platinum telluride Pt2Te3 [R-3m], spin-orbit: if heavy by the Boltzmann equation for a metal (on r²SCAN's electron-phonon coupling, with PBEsol's spin-orbit correction) -> phonon-limited electrical resistivity at 300 K (r2SCAN, including any spin-orbit correction) 32.96 μΩ cm, r2SCAN electron-phonon resistivity at 300 K in the lowest-resistivity direction, including any SOC correction 24.57 μΩ cm, ratio of worst-direction to best-direction resistivity in r2SCAN, after any SOC correction 4.23, electron λ_mfp (300 K, r2SCAN, any SOC correction applied) 10.2 nm, Drude relaxation time at 300 K (r2SCAN, with any spin-orbit correction) 17.6 fs, 300 K resistivity of 8-nm-wide square nanowires from r2SCAN, corrected for spin-orbit interaction where applicable 48.4 μΩ cm
Li5Pd4Pt intermetallic [P-6m2], spin-orbit: if heavy by the Boltzmann equation for a metal (on r²SCAN's electron-phonon coupling, with PBEsol's spin-orbit correction) -> phonon-limited electrical resistivity at 300 K (r2SCAN, including any spin-orbit correction) 3.66 μΩ cm, r2SCAN electron-phonon resistivity at 300 K in the lowest-resistivity direction, including any SOC correction 2.71 μΩ cm, ratio of worst-direction to best-direction resistivity in r2SCAN, after any SOC correction 4.51, electron λ_mfp (300 K, r2SCAN, any SOC correction applied) 33.9 nm, Drude relaxation time at 300 K (r2SCAN, with any spin-orbit correction) 34.8 fs, 300 K resistivity of 8-nm-wide square nanowires from r2SCAN, corrected for spin-orbit interaction where applicable 7.2 μΩ cm
Y4Rh3 intermetallic [R-3m], spin-orbit: if heavy by phonons alone in r²SCAN, at 300 K -> phonon-limited electrical resistivity at 300 K (r2SCAN, including any spin-orbit correction) 22.56 μΩ cm, electron λ_mfp (300 K, r2SCAN, any SOC correction applied) 8.7 nm
scandium magnesium nitride ScMg7N2 [P-3m1], spin-orbit: if heavy by phonons alone in r²SCAN, at 300 K -> phonon-limited electrical resistivity at 300 K (r2SCAN, including any spin-orbit correction) 13.17 μΩ cm, electron λ_mfp (300 K, r2SCAN, any SOC correction applied) 16.9 nm
ThRhPd2 [P4/mmm], spin-orbit: if heavy by the Boltzmann equation for a metal (on r²SCAN's electron-phonon coupling, with PBEsol's spin-orbit correction) -> phonon-limited electrical resistivity at 300 K (r2SCAN, including any spin-orbit correction) 13.02 μΩ cm, r2SCAN electron-phonon resistivity at 300 K in the lowest-resistivity direction, including any SOC correction 11.61 μΩ cm, ratio of worst-direction to best-direction resistivity in r2SCAN, after any SOC correction 1.19, electron λ_mfp (300 K, r2SCAN, any SOC correction applied) 13.1 nm, Drude transport lifetime τ_tr at T = 300 K 17.6 fs, 300 K resistivity of 8-nm-wide square nanowires from r2SCAN, corrected for spin-orbit interaction where applicable 17.4 μΩ cm
TiZnAl6 intermetallic [P4/mmm], spin-orbit: if heavy by phonons alone in r²SCAN, at 300 K -> phonon-limited electrical resistivity at 300 K (r2SCAN, including any spin-orbit correction) 15.94 μΩ cm, electron λ_mfp (300 K, r2SCAN, any SOC correction applied) 7.1 nm
zirconium nitride ZrN [P63/mmc], spin-orbit: if heavy by phonons alone in r²SCAN, at 300 K -> phonon-limited electrical resistivity at 300 K (r2SCAN, including any spin-orbit correction) 31.19 μΩ cm, electron λ_mfp (300 K, r2SCAN, any SOC correction applied) 17.5 nm
MgV2B6 [R-3m], spin-orbit: if heavy by phonons alone in r²SCAN, at 300 K -> phonon-limited electrical resistivity at 300 K (r2SCAN, including any spin-orbit correction) 14.60 μΩ cm, electron λ_mfp (300 K, r2SCAN, any SOC correction applied) 23.7 nm
TaMo3 intermetallic [Immm], spin-orbit: if heavy by the Boltzmann equation for a metal (on r²SCAN's electron-phonon coupling, with PBEsol's spin-orbit correction) -> phonon-limited electrical resistivity at 300 K (r2SCAN, including any spin-orbit correction) 5.01 μΩ cm, r2SCAN electron-phonon resistivity at 300 K in the lowest-resistivity direction, including any SOC correction 4.48 μΩ cm, ratio of worst-direction to best-direction resistivity in r2SCAN, after any SOC correction 1.38, electron λ_mfp (300 K, r2SCAN, any SOC correction applied) 19.7 nm, Drude relaxation time at 300 K (r2SCAN, with any spin-orbit correction) 20.1 fs, 300 K resistivity of 8-nm-wide square nanowires from r2SCAN, corrected for spin-orbit interaction where applicable 14.1 μΩ cm
scandium titanium nitride Sc4TiN4 [I4/m], spin-orbit: if heavy by phonons alone in r²SCAN, at 300 K -> phonon-limited electrical resistivity at 300 K (r2SCAN, including any spin-orbit correction) 30.54 μΩ cm, electron λ_mfp (300 K, r2SCAN, any SOC correction applied) 7.8 nm
Ti2CuAl5 intermetallic [P4/mmm], spin-orbit: if heavy by phonons alone in r²SCAN, at 300 K -> phonon-limited electrical resistivity at 300 K (r2SCAN, including any spin-orbit correction) 9.12 μΩ cm, electron λ_mfp (300 K, r2SCAN, any SOC correction applied) 17.9 nm
molybdenum ruthenium aluminum boride Mo2RuAl4B2 [Pmmn], spin-orbit: if heavy by phonons alone in r²SCAN, at 300 K -> phonon-limited electrical resistivity at 300 K (r2SCAN, including any spin-orbit correction) 34.51 μΩ cm, electron λ_mfp (300 K, r2SCAN, any SOC correction applied) 12.8 nm